DFT results

compound; space group; case; functional; remark; result
first transition state in the aqueous cleavage of the Si-N bond of Si(OH)2-NH in the ring Si(OH)2NH(SiH2NH)3 (a cluster model of silicon nitride) by HF2⁻; -; "3 further explicit waters, etchant at 1 mol/L, associative path; at this point: Si-F forms"; ωB97M-V/SMD//B3LYP-D4; -; "WBI(Si–N_leaving) 0.77; IAO charge on the central Si atom 1.82 e; IAO charge on the leaving N -1.19 e; WBI of the forming Si–F bond 0.14"
inward diffusion of F at the Mo(110) surface; -; the most weakly bound atom of an adsorbed layer of 5.3 F atoms/nm² (3 per cell), with the others left on the surface, from its most stable site on the surface to that 2.15 to 4.3 Å deep; RPBE + harmonic transition-state theory on rescaled rev-vdW-DF2 geometries and vibrations; "not checked against measurements; the saddle leads to a state with another adatom moved"; "log₁₀ rate constant (s⁻¹) at 200 °C -51.3; log₁₀ rate constant (s⁻¹) at 300 °C -40.3; log₁₀ rate constant (s⁻¹) at 400 °C -32.5"
bare tungsten(110); -; "reaction Ru(tmm)(CO)3 → C7H5O3Ru* + H* (by C-H scission; Ru(tmm)(CO)3 = tricarbonyl(trimethylenemethane)ruthenium) at a full inhibitor layer of butylphosphonic acid (bound by BuPO3H2 → PC4H10O3* + ½ H2; 5.4 per nm²), 1.48 nm² supercell"; optB88-vdW//r2SCAN+rVV10; "not checked against measurements; from a constrained structure, not a true saddle; the inhibitors move aside, over an unknown barrier"; "transition-state energy relative to the separated reactants 4.75 eV; activation barrier relative to the adsorbed state 5.35 eV; inhibitor-induced shift in transition-state energy (inhibited minus uninhibited surface, each at its best site) 9.34 eV"
gaseous SeH(tBu); -; name: (tert-butyl)hydridoselenium; r2SCAN-D4//ωB97X-D3(BJ); not checked against measurements; adiabatic ionization energy (AIE) 8.39 eV
gaseous SbBr2; -; name: antimony dibromide; r2SCAN-D4//ωB97X-D3(BJ); not checked against measurements; "ionization energy without geometry relaxation 8.12 eV; adiabatic ionization energy (AIE) 8.10 eV; vertical first electron affinity 1.60 eV"
2H-molybdenum(IV) telluride; P6₃/mmc, no. 194; Ge at the Te position (Ge_Te); DD-RSH-CAM; a lower state may be missing; FWHM at 300 K of the luminescence from hole capture by a centre of charge -1 0.33 eV
a C dangling bond (backed by three Si) near the interface of SiO2 on the polar faces of 4H-SiC; -; 0.9 Å into the 4H-SiC from interface 2, the C face, (000-1), of 4H-SiC against SiO2; hybrid DFT (HSE06); "one site in one model; this method failed its lab check"; Fermi level above the 4H-SiC VBM at which charge states 0 and -1 have equal formation energy 1.86 eV
RuCp2 adsorbed on Ru(0001) precovered with 7.5 H per nm²; -; surface cell area 1.59 nm²; rev-vdW-DF2; -; "q_Bader(ads) 0.09 e; ΔΦ (after minus before adsorption) -1.32 eV; highest-frequency harmonic mode of the adsorbate 3156 cm⁻¹"
second transition state in the aqueous cleavage of the Si-C bond of Si(OH)3-CH3 (a cluster model of a low-k organosilicate) by F⁻; -; "3 further explicit waters, etchant at 1 mol/L, associative path; at this point: Si-C breaks and H transfer"; B3LYP-D4/C-PCM; -; "distance between the central Si and the leaving C 2.568 Å; abs(ν_imag) 962 cm⁻¹"
the aqueous cleavage of the Si-Si bond of Si(SiH3)2(OH)-SiH3 (a cluster model of silicon) by F⁻; -; 1 further explicit water, etchant at 1 mol/L, associative path; ωB97M-V/SMD//B3LYP-D4; "this method missed its lab check; with so few waters the separated reactants lie too high, so the etchant seems too reactive"; "electronic energy of the pre-reaction complex with respect to the separated reactants -52.4 kJ mol⁻¹; ΔE_elec of TS1 (Si-F formation) vs. separated reactants -44.9 kJ mol⁻¹; electronic energy of the first intermediate (adduct) relative to the separated reactants -49.6 kJ mol⁻¹; TS2 electronic energy referenced to the free reactants (Si-Si bond-breaking step) -27.9 kJ mol⁻¹; ΔE_elec of INT2 (bond broken, new group on the center) vs. separated reactants -21.1 kJ mol⁻¹; electronic energy of the third saddle point (H transfer) relative to the separated-reactant limit -15.7 kJ mol⁻¹"
hafnium zirconate (HfZrO₄); Pc, no. 7; C-C pair (C_O–C_O), polar orthorhombic phase, Hf and Zr in alternate (001) planes, charge -2, at a 4-fold site of O and a 3-fold site of O, C1 symmetry, local vibrational mode: the highest of 2, mainly a stretch of C-C; DFT (r2SCAN); its lab check passed, but had no case like this; ¹²C→¹³C isotope shift of the harmonic frequency with both defect C atoms substituted -38.9 cm⁻¹
Rb2LaNb2O7; Cmcm; r2SCAN structure, axes c < b < a; r2SCAN + Boltzmann transport with a constant mean free path; "this method missed its lab check; the mean Hall coefficient's sign depends on the scattering that is assumed; may not be converged; so anisotropic that a polycrystal's value can lie far from the mean; numerically unsure, as it hardly conducts in one direction"; "normal Hall coefficient at 295 K (low field along a, negative for n-type conduction) -11.4 ×10⁻¹⁰ m³/C; ordinary Hall effect (OHE) coefficient in a weak b-axis magnetic field at 295 K (negative for electrons) -8.94 ×10⁻¹⁰ m³/C; ordinary weak-field Hall coefficient at 295 K with the field along the c axis (negative for electron-like carriers) -8.84 ×10⁻¹⁰ m³/C; ordinary R_H at 295 K (low-field limit, directional average, negative if electron-like) -9.71 ×10⁻¹⁰ m³/C"
O at an interstitial site in amorphous Ga-Zn oxide (Ga:Zn = 1:5 at. ratio); -; site optimized at q = 0 to a peroxide unit, with Zn neighbors 2.03, 2.04 and 2.06 Å from one O and 1.93 and 2.10 Å from the other; DD-PBE0; "a learned potential made the glass; not checked against measurements, and a related check on crystals missed; one site in one model"; "charge-state transition level (0/−2) under the CBM 1.38 eV; charge-state transition level (0/−2) referenced to the VBM 2.27 eV"
rutile-type TiO₂; -; (110) film clamped to the lattice of MoO2, space group Imma; DFT (LDA); not checked against measurements; calculated band-gap energy 2.01 eV
gas-phase reaction Ir(EtCp)(C2H4)2 → Ir(EtCp)(C2H4) + C2H4; -; -; r2SCAN-D4//PBE0-D3(BJ); not checked against measurements; enthalpy of bond dissociation at 298 K 204.5 kJ mol⁻¹
In-Ga-O in the amorphous phase (In:Ga at. ratio 1:2); -; "Ga atom (neighbours O at 1.83, 1.93, 1.93 and 2.21 Å; H at 1.61 Å; nearest metal Ga at 3.03 Å; 1.61 Å from the defect) at an O vacancy holding one H (charge 0; as H on metal; the missing O was bonded to 1 In and 3 Ga; nearest metals Ga at 2.1 Å, In at 2.1 Å, Ga at 2.3 Å, Ga at 2.4 Å and Ga at 3.3 Å)"; HSE06 on r2SCAN geometries; "not checked against measurements; a learned potential made the glass; this method's Ga and In couplings were 30 to 70% too small in two measured radicals; the isotropic part lacks core polarization; this form is never the stable one in HSE06"; "Fermi contact term of the ⁶⁹Ga nucleus 734 MHz; ⁶⁹Ga principal HFCC (smallest in magnitude) 709 MHz; ⁶⁹Ga HFC tensor principal value of intermediate magnitude 709 MHz; ⁶⁹Ga hyperfine principal value (largest in magnitude) 785 MHz"
indium gallium zinc oxide (InGaZnO₄); P2/m, no. 10; Zn-H pair (Zn_Ga–Hᵢ), ordered cation sublattice, most stable configuration taken separately for each charge state; hybrid DFT (HSE06); not checked against measurements; "V_rel (q = +1, E_F = VBM) 10.2 Å^3; relaxation volume in charge state +1 with the Fermi level at the conduction band minimum 13.9 Å^3"
Ga-Zn-O in the amorphous phase (Ga:Zn at. ratio 2:1); -; "O atom (neighbours Ga at 1.84 Å (which has 3 O), Ga at 1.86 Å (4 O), Zn at 1.97 Å (4 O); 2.79 Å from the defect) at an O vacancy (charge +1; the missing O was bonded to 2 Ga and 1 Zn; nearest metals Ga at 1.6 Å, Zn at 2.0 Å, Ga at 2.5 Å, Zn at 2.9 Å and Ga at 3.1 Å)"; LAK on r2SCAN geometries; "a learned potential made the glass; this form is never the stable one in HSE06"; "s-orbital spin population in the atom's PAW sphere 0.007 electrons; atomic p spin population (PAW sphere) 0.045 electrons"
Pb atom inserted into amorphous Al₂O₃; -; Fermi level in the centre of the gap; PBEsol on r2SCAN geometries; "not checked against measurements; a learned potential made the glass; this method may prefer other sites"; charge state with the lowest formation energy 2 e
reaction Mo(N(CH3)2)4* → Mo(N(CH3)2)3* + N(CH3)2* on Si-terminated tetragonal MoSi2(112) precovered with 3.6 N(CH3)2 per nm²; -; surface cell area 1.65 nm²; r2SCAN+rVV10//rev-vdW-DF2; "the same calculation in rev-vdW-DF2 missed its lab check on clean surfaces' barriers; the clean surface's value is doubtful; DFT didn't follow the whole path; it binds differently on the clean surface"; E_TS(covered) − E_TS(clean), both relative to the gas phase 2.44 eV
Ge(100)-(2×1), with one H on each dimer atom; -; band of the antisymmetric C-H stretch of CH3 bonded to Si (6 modes per cell) at the reacting site after the step Ge-H* + SiMe3(NMe2) → Ge-SiMe3* + HNMe2, 1.3 nm² cell; rev-vdW-DF2; the product may have lower forms; harmonic band position averaged over modes with intensities as weights 3008 cm⁻¹
fcc Cu Σ27 (1 4̄ 1)/(1̄1 4̄ 5) asymmetric grain boundary (θ = 35.4°) with interstitial O; -; site 48 of 91, sorted from most to least stable with an ML potential, 1.23 solute atoms nm⁻²; DFT (r2SCAN); not checked against measurements; segregation energy vs. lowest-energy bulk site in Cu (E_seg < 0: bound) -0.80 eV
gaseous SnMeEt⁻; -; doublet, anion of: ethyl(methyl)tin; ωB97X-D3(BJ); -; "Hirshfeld charge q(Sn) -0.31 e; net Hirshfeld charge on the Me ligand -0.33 e; net Hirshfeld charge on the Et ligand -0.36 e; spin population (Hirshfeld) of the tin atom 0.85; Hirshfeld-partitioned spin population of the methyl fragment 0.06; ethyl ligand spin population from Hirshfeld analysis 0.09"
4H-carborundum; -; F-N pair (F_C–N_C), 4H polytype, charge 0, on the C site with 4 Si at 1.89 Å and the C site with 4 Si at 1.88 to 1.90 Å, atom: Si with 1 F at 1.64 Å, 2 C at 1.83 Å and 3 Si at 2.40 to 2.65 Å, 1.6 Å from the defect; PBEsol ΔSCF on r2SCAN geometries; "such values missed their lab check; the frozen core may make Si's shifts 10 to 20% too large"; "Si 2p binding energy shift with respect to the corresponding site in the pristine bulk 0.21 eV; Si 2p core-level binding energy shift relative to the average over Si sites in the perfect crystal 0.23 eV"